Calculated properties

According to RPBE-D3//r²SCAN+rVV10, NH3 adsorbed on bare α-quartz SiO2(0001), closed by siloxane bridges (coverage 0.70 per nm², intact) (remark: not checked against measurements) has an adsorption energy E$_{ads}$ (negative = exothermic) of -0.16 eV.

According to r²SCAN+rVV10, GaEt3 adsorbed on Ir(111), with a quarter layer of O in fcc hollows (2×2) (coverage 0.98 per nm², intact) (remark: not checked against measurements; at best metastable, as a reacted form is lower in r2SCAN+rVV10) has an adsorption energy E$_{ads}$ (negative = exothermic) of -1.89 eV.

At the r²SCAN+rVV10 level, HNMe2 adsorbed on bare β-Si3N4(0001) (coverage 0.67 per nm², intact) (remark: not checked against measurements; the surface is metastable, as it has a lower form) shows an adsorption energy E$_{ads}$ (negative = exothermic) of -3.00 eV.

At the RPBE level, atomic fluorine adsorbed on the clean (110) facet of W (coverage 0.88 per nm²) (remark: the same calculation in r2SCAN+rVV10 missed its lab check) shows an adsorption energy E$_{ads}$ (negative = exothermic) of -4.57 eV and an adsorption energy relative to ½ F$_2$ of -3.59 eV.

According to RPBE-D3//r²SCAN+rVV10, Ta(NtBu)(NEt2)3 adsorbed on amorphous HfO2 with 6.7 OH per nm² (coverage 0.42 per nm², intact) (remark: not checked against measurements; one small patch, and a learned potential made the glass; at best metastable, as a reacted form is lower in r2SCAN+rVV10) has an adsorption energy E$_{ads}$ (negative = exothermic) of -1.55 eV.

According to rev-vdW-DF2, CO on N-terminated ε-TaN(10$\bar{1}$1) (remark: this method missed its lab check) has an E$_{ads}$ (negative if bound) of -1.96 eV and a ΔE$_{form}$ with CH$_4$, H$_2$O and H$_2$ gases as the energy reference of 0.79 eV.

According to rev-vdW-DF2//r²SCAN+rVV10, SiMe3(OMe) adsorbed on amorphous Al2O3 with 7.2 OH per nm² (coverage 0.90 per nm², intact) (remark: not checked against measurements; one small patch, and a learned potential made the glass; the surface is metastable, as it has a lower form) has an adsorption energy E$_{ads}$ (negative = exothermic) of -1.05 eV.

At the ωB97M-V//r²SCAN+rVV10 level, BCl$_3$ on the bare (111) surface of bixbyite Y$_2$O$_3$ (coverage 0.52 per nm², intact) (remark: not checked against measurements; at best metastable, as a reacted form is lower in r2SCAN+rVV10) shows an adsorption energy E$_{ads}$ (negative = exothermic) of -3.55 eV.

According to r²SCAN+rVV10//rev-vdW-DF2, the CF$_2$O/Cu(111) adsorption system (remark: the same calculation in rev-vdW-DF2 missed its lab check) has an E$_{ads}$ (negative if bound) of -0.25 eV and a formation energy relative to H$_2$O(g), CH$_4$(g), HF(g) and H$_2$(g) of 2.75 eV.

According to RPA+rSE@PBEsol//r²SCAN+rVV10, AlMe2Cl adsorbed on Si(110), with one H on each top Si atom (coverage 0.80 per nm², intact) (remark: not checked against measurements; counts from the monomer, though the vapour can be largely dimers) has an adsorption energy E$_{ads}$ (negative = exothermic) of -0.49 eV.

At the rev-vdW-DF2//r²SCAN+rVV10 level, B$_2$H$_6$ on clean monoclinic ZrO$_2$($\bar{1}$11) (coverage 0.75 per nm², intact) (remark: not checked against measurements; at best metastable, as a reacted form is lower in r2SCAN+rVV10) shows an adsorption energy E$_{ads}$ (negative = exothermic) of -0.50 eV.

According to rev-vdW-DF2, MoOCl adsorbed on Si-terminated tetragonal MoSi2(112) (remark: this method missed its lab check) has an E$_{ads}$ (negative if bound) of -5.70 eV and a ΔE$_f$ [Mo(s), HCl(g), H$_2$O(g), H$_2$(g) reference] of -2.25 eV.